Ba₃ZnB₅O₁₄P in #31 by r²SCAN shifted to the HSE06 gap → onset of direct absorption at 1 per μm 7.21 eV, calculated onset above band gap 0.42 eV, onset of direct absorption at 10 per μm 8.05 eV, direct absorption at 589 nm 0.00 per μm, efficiency of an ideal solar cell 0.5 μm thick by direct absorption 0.0 %
AlNi₅As₂ in #71 by r²SCAN → states at the Fermi level per eV per atom of its element (Ni 3d) 0.78, states at the Fermi level per eV per atom of its element (Al 3p) 0.22, states at the Fermi level per eV per atom of its element (As 4s) 0.063, states at the Fermi level per eV per atom of its element (As 4p) 0.45
SnGa₅In₅ in #187 by r²SCAN → plasma frequency 6.68 eV, rms Fermi velocity 9.55 ×10⁵ m/s, resistivity times mean free path 11.4 ×10⁻¹⁶ Ω m², lowest plasma frequency 6.47 eV, highest plasma frequency 6.78 eV, resistivity times mean free path along best axis 11.3 ×10⁻¹⁶ Ω m²
SnIn₂IrBr in #123 by r²SCAN+rVV10 → calculated band gap with spin-orbit coupling 0.12 eV